First-principles data

Formula & Space group & observed & Method & Remark & Result \\
\hline
BaCuSe$_{3}$Ti & Cmcm & - & r2SCAN & - & Weiss temperature 21 K \\
FrEuCl3 & P4/mbm & - & r2SCAN+U & - & Weiss temperature -3.4 K \\
Cu$_{2}$MnO$_{7}$Sr$_{2}$Y & Ima2 & - & r2SCAN & - & Weiss temperature -18 K \\
RhSc$_{2}$Y$_{2}$ & C2/c & - & r2SCAN & - & Weiss temperature 57 K \\
europium disilicide (EuSi$_{2}$) & P6/mmm & - & r2SCAN+U & - & Weiss temperature -68 K \\
Co$_{3}$SiTa$_{2}$ & P6$_{3}$/mmc & - & r2SCAN & - & Weiss temperature 3.9 K \\
VCoP & Pnma & - & r2SCAN & The state that began with all its spins parallel has moments of quite other sizes, and lies 33 meV per spin above this order in r2SCAN, which is far less than in the model. So its spins don't follow the model, and none of these values can be relied on & Weiss temperature -252 K; total magnon bandwidth W$_{mag}$ 170 meV; maximum spin-wave velocity 40 km s⁻¹ \\
Cr$_{3}$Mn$_{3}$O$_{16}$Te$_{2}$ & P1 & - & r2SCAN & - & Weiss temperature 0.60 K \\
MnZr$_{5}$ & P4/mmm & - & r2SCAN & - & Weiss temperature 1110 K \\
AgBr$_{6}$TcTl & P312 & - & r2SCAN+rVV10 & - & Weiss temperature -75 K \\
Ti4Nb3Rh & Pmmm & - & r2SCAN & - & Weiss temperature -2.8 K \\
CsCl-type europium monotelluride & - & EuTe (Fm-3m): Curie-Weiss temperature = -6 K & r2SCAN+U & - & Weiss temperature 13 K \\
double perovskite Ba$_{2}$NiO$_{6}$Os & - & - & r2SCAN & - & Weiss temperature 217 K \\
Ba12SrCa3Ru8O36 & P-3m1 & - & r2SCAN & - & Weiss temperature -354 K \\
iron diboride (FeB$_{2}$) & P6$_{3}$/mmc & - & r2SCAN & With all its spins parallel, the crystal lies 24 meV per spin above this order in r2SCAN, which is far more than in the model. So its spins don't follow the model, and none of these values can be relied on & Weiss temperature 194 K \\
Cs3FeO3 & P21/c & - & r2SCAN & - & Weiss temperature -233 K \\